First-principles data

GGA-PBEsol gives B2 AlRu a DOS within ~0.4 eV of E$_F$ of 0.736 states/eV per atom.
HSEsol predicts that a neutral Sn-on-Mg antisite (SnMg) in MgSn$_3$O$_4$ (I4mm) (32-atom cell) has a calculated largest energy gap near the Fermi level of 1.567 eV and a calculated E$_{gap}$ (HOMO-LUMO) of 1.567 eV.
HSE gives the (11-20) surface plane of ZrSiC$_2$ (P6$_3$mc) (8.3 Å film) a calculated smallest direct gap of 1.767 eV.
GGA-PBEsol predicts that CoAgAl2 (P4/mmm) has a lowest zone-center optical phonon frequency (negative if imaginary) of 90.91 1/cm.